Calculated properties

PET-OMat-S (machine-learned potential) run on CaHgI2 in R-3m, (11-20) surface, 19.7 Å film finished: γ_surf = 0.15 J m-2
PET-OMat-S (machine-learned potential) run on (11-20)-oriented rhombohedral Y₂SbTe surface in R-3m, 6.5 Å thick layer finished: γ_surf = 0.90 J m-2
HSE run on Ti2RhSi2 in C2/m, (100) surface, 8.6 Å film (remark: doubtful: it includes the strain energy of another functional's geometry) finished: γ_surf = 2.25 J m-2
GGA-PBEsol run on La2InGa in P4/mmm, (110) surface, 10.7 Å film finished: γ_surf = 0.89 J m-2
r2SCAN+SOC run on (010)-oriented monoclinic Cd₃Hg₂Se₂Te₃ surface in Cm, 6.7 Å thick layer (remark: doubtful: it includes the strain energy of another functional's geometry) finished: γ_surf = 0.25 J m-2
HSE run on CoPtNi2 in I-4m2, (100) surface, 7.2 Å film (remark: doubtful: it includes the strain energy of another functional's geometry) finished: γ_surf = 1.69 J m-2
DFT-LDA run on (10-10)-oriented hexagonal Ti₂Al surface in P-62m, 8.7 Å thick layer (remark: doubtful: it includes the strain energy of another functional's geometry) finished: γ_surf = 2.03 J m-2
HSE run on (100)-oriented tetragonal CsAgBr₂ surface in P4/nmm, 10.4 Å thick layer finished: γ_surf = 0.13 J m-2
HSEsol run on (010)-oriented orthorhombic Ga₅P₂Sb₃ surface in Imm2, 10.3 Å thick layer (remark: doubtful: it includes the strain energy of another functional's geometry) finished: γ_surf = 0.62 J m-2
GGA-PBEsol run on (100)-oriented tetragonal PoGa₂Se₄ surface in I4/m, 7.5 Å thick layer finished: γ_surf = 0.27 J m-2
GGA-PBEsol run on (001)-oriented monoclinic InGa₂AlSe₆ surface in C2/c, 13.0 Å thick layer finished: γ_surf = 0.29 J m-2
EAM (force field) run on CoPtCu2 in I4/mmm, (100) surface, 3.6 Å film finished: γ_surf = 2.33 J m-2
GGA-PBEsol run on NiSe in P63/m, (0001) surface, 5.6 Å film finished: γ_surf = 0.52 J m-2
GGA-PBEsol run on (100)-oriented perovskite NaOsO₃ surface, 10.7 Å thick layer finished: γ_surf = 1.18 J m-2
DFT-LDA run on (100)-oriented tetragonal Pd₂Si surface in P4/nmm, 5.6 Å thick layer (remark: doubtful: it includes the strain energy of another functional's geometry) finished: γ_surf = 1.80 J m-2
SevenNet-l3i5 (machine-learned potential) run on (10-10)-oriented trigonal BaMnP₂Se₈ surface in P-3, 10.5 Å thick layer finished: γ_surf = 0.01 J m-2